First-principles data

amorphous oxide with a metal composition of In:Ga:Zn = 2:1:3, O atom (bonded to 3 In and 1 Zn; 3.07 Å from the defect) at an O vacancy (charge +2; the missing O was bonded to 2 In and 2 Zn; nearest metals Zn at 1.8 Å, In at 2.6 Å, Zn at 2.6 Å, In at 2.7 Å and In at 3.4 Å) by DFT-r2SCAN (remark: not checked against measurements; a learned potential made the glass; includes a lasting rearrangement of the glass; without the cell's charged background, about 0.2 eV higher per unit of positive charge; with the core hole its sign may differ) => initial-state O 1s binding-energy shift (relative to its element's mean in the defect-free film) 0.37 eV, initial-state O 1s binding-energy shift (relative to the same atom without the defect) -0.37 eV
a-GaZnO (Ga:Zn = 1:5), O atom (bonded to 1 Ga and 3 Zn; 2.68 Å from the defect) at an O vacancy holding two H (charge 0; as two H on metals; the missing O was bonded to 2 Ga and 1 Zn; nearest metals Ga at 1.8 Å, Zn at 2.0 Å, Ga at 2.8 Å, Zn at 3.2 Å and Zn at 3.3 Å) by DFT-r2SCAN (remark: not checked against measurements; a learned potential made the glass; includes a lasting rearrangement of the glass; with the core hole its sign may differ) => initial-state O 1s binding-energy shift (relative to its element's mean in the defect-free film) 0.18 eV, initial-state O 1s binding-energy shift (relative to the same atom without the defect) -0.25 eV
a-GaZnO (Ga:Zn = 1:2), O atom (bonded to 2 Ga and 1 Zn; 3.91 Å from the defect) at an O vacancy (charge +2; the missing O was bonded to 3 Zn; nearest metals Zn at 2.1 Å, Zn at 2.7 Å, Zn at 2.7 Å, Ga at 3.2 Å and Zn at 3.3 Å) by DFT-r2SCAN (remark: not checked against measurements; a learned potential made the glass; includes a lasting rearrangement of the glass; without the cell's charged background, about 0.2 eV higher per unit of positive charge; with the core hole its sign may differ) => initial-state O 1s binding-energy shift (relative to its element's mean in the defect-free film) -0.05 eV, initial-state O 1s binding-energy shift (relative to the same atom without the defect) -0.03 eV
low-density non-crystalline InGaZnO4 (mass density 5.53 g/cm³), O atom (bonded to 1 In, 1 Ga and 1 Zn; to 2 In, 1 Ga and 1 Zn without the defect; 3.57 Å from the defect) at an O vacancy with one H 2.7 Å away (charge -1; as H on metal; the missing O was bonded to 1 Ga and 2 Zn; the metals nearest to the vacant site are Ga at 1.4 Å, Zn at 1.8 Å, Ga at 2.9 Å, Zn at 3.4 Å and Ga at 3.7 Å) by DFT-r2SCAN (remark: not checked against measurements; a learned potential made the glass; metals trap two of the electrons, and in HSE06 such forms are almost never as stable as charge +1; without the cell's charged background, about 0.2 eV higher per unit of positive charge; with the core hole its sign may differ) => initial-state O 1s binding-energy shift (relative to its element's mean in the defect-free film) 0.35 eV, initial-state O 1s binding-energy shift (relative to the same atom without the defect) 0.07 eV
amorphous Ga-Zn oxide (Ga:Zn = 5:1), O atom (neighbours Ga at 1.86 Å (which has 4 O), Ga at 1.90 Å (5 O), Ga at 1.99 Å (5 O)), defect-free, quenched sample 5 by DFT-r2SCAN (remark: not checked against measurements; a learned potential made the glass) => initial-state O 1s binding-energy shift (relative to its element's mean in the defect-free film) 0.31 eV
amorphous oxide with a metal composition of In:Ga:Zn = 2:3:1, O atom (bonded to 4 In; 2.73 Å from the defect) at interstitial H (charge -1; as H on metal; nearest metals In at 1.8 Å, In at 2.1 Å, Ga at 2.7 Å, Ga at 2.8 Å and In at 3.2 Å) by DFT-r2SCAN (remark: not checked against measurements; a learned potential made the glass; the structure isn't a minimum in HSE06; usually not the lowest form at this charge; includes a lasting rearrangement of the glass; without the cell's charged background, about 0.2 eV higher per unit of positive charge; with the core hole its sign may differ) => initial-state O 1s binding-energy shift (relative to its element's mean in the defect-free film) 0.32 eV, initial-state O 1s binding-energy shift (relative to the same atom without the defect) 0.17 eV
amorphous oxide with a metal composition of In:Ga:Zn = 5:1:6, O atom (bonded to 3 In and 1 Zn; 3.33 Å from the defect) at interstitial H (charge -1; as H on metal; nearest metals In at 1.8 Å, In at 1.9 Å, In at 2.8 Å, Ga at 3.1 Å and In at 3.5 Å) by DFT-r2SCAN (remark: not checked against measurements; a learned potential made the glass; usually not the lowest form at this charge; includes a lasting rearrangement of the glass; without the cell's charged background, about 0.2 eV higher per unit of positive charge; with the core hole its sign may differ) => initial-state O 1s binding-energy shift (relative to its element's mean in the defect-free film) -0.31 eV, initial-state O 1s binding-energy shift (relative to the same atom without the defect) 0.01 eV
a-InGaO (In:Ga = 3:1), O atom (bonded to 2 In and 2 Ga; 3.99 Å from the defect) at interstitial H (charge +1; as a hydroxyl; nearest metals Ga at 2.2 Å, In at 2.6 Å, In at 3.0 Å, Ga at 3.1 Å and In at 3.2 Å) by DFT-r2SCAN (remark: not checked against measurements; a learned potential made the glass; without the cell's charged background, about 0.2 eV higher per unit of positive charge; with the core hole its sign may differ) => initial-state O 1s binding-energy shift (relative to its element's mean in the defect-free film) 0.47 eV, initial-state O 1s binding-energy shift (relative to the same atom without the defect) -0.01 eV